Computed values

β-Si3N4(0001) with a mixed termination of 6.0 OH nm⁻² and 6.0 NH nm⁻², etch step (*N)2SiF2 + HF(g) + NH3(g) → (*N)SiF3 + *NH + NH3(g) (HF breaking the Si-N back bond, with NH3 as the proton's relay; once the site has reacted with 1 HF; the site also has a dative bond to *NH2), computational cell spanning 1.50 nm² in the surface plane by HSE06-D3(BJ)//r²SCAN+rVV10 (remark: one edge is a state of the slab's back; the surface is metastable, as it has a lower form) => calculated Eg of the thin slab before reaction, surface states included 5.03 eV, highest occupied level of the slab relative to the vacuum level before reaction -7.04 eV, E_LUMO (slab, before reaction, vs. vacuum) -2.01 eV, calculated electronic band gap of the thin slab model at the end of the step, including surface states, with any evolved gas removed 5.00 eV, highest occupied energy level of the slab relative to vacuum after the reaction step and removal of any gaseous product -6.85 eV, E_LUMO − E_vac of the slab (after the step, any gaseous product desorbed) -1.85 eV
Si(111) with a monolayer of H (one on each outermost Si atom), etch step (*Si)Ge(OH)3 + HCl(g) → *SiH + GeCl(OH)3(g) (HCl breaking the last Ge-Si back bond), computational cell spanning 1.15 nm² in the surface plane by HSE06-D3(BJ)//r²SCAN+rVV10 (remark: its k-points omit Γ, so the gap may be too wide) => calculated Eg of the thin slab before reaction, surface states included 1.85 eV, highest occupied level of the slab relative to the vacuum level before reaction -5.44 eV, E_LUMO (slab, before reaction, vs. vacuum) -3.59 eV, calculated E_gap (thin slab, incl. surface states, TS) 1.86 eV, calculated electronic band gap of the thin slab model at the end of the step, including surface states, with any evolved gas removed 1.85 eV, highest occupied energy level of the slab relative to vacuum after the reaction step and removal of any gaseous product -5.27 eV
α-cristobalite SiO2 cut along the (101) plane and hydroxylated to 4.9 Q³ Si–OH groups per nm², etch step (*O)SiF3 + CF2(g) → SiF3-CF2-*O (CF2 inserting into the Si-O back bond; once the site has reacted with 2 HF), computational cell spanning 1.63 nm² in the surface plane by HSE06-D3(BJ)//r²SCAN+rVV10 => calculated Eg of the thin slab before reaction, surface states included 7.73 eV, highest occupied level of the slab relative to the vacuum level before reaction -9.20 eV, E_LUMO (slab, before reaction, vs. vacuum) -1.47 eV, calculated E_gap (thin slab, incl. surface states, TS) 7.48 eV, calculated E_gap (thin slab, incl. surface states, products adsorbed) 7.68 eV
Ge(100)-(2×1), with one Br on each dimer atom, etch step (*Ge)GeBr3 → *GeBr + GeBr2(g) (GeBr2 leaving; once the site has reacted with 2 Br2), 1.28 nm² cell by HSE06-D3(BJ)//r²SCAN+rVV10 (remark: includes the strain of a crowded layer; its k-points omit Γ, so the gap may be too wide; may include the relief of strain in an etched pit; other bonds change too) => calculated electronic band gap of the thin slab model at the end of the step, including surface states, with any evolved gas removed 1.47 eV, highest occupied energy level of the slab relative to vacuum after the reaction step and removal of any gaseous product -6.30 eV, E_LUMO − E_vac of the slab (after the step, any gaseous product desorbed) -4.83 eV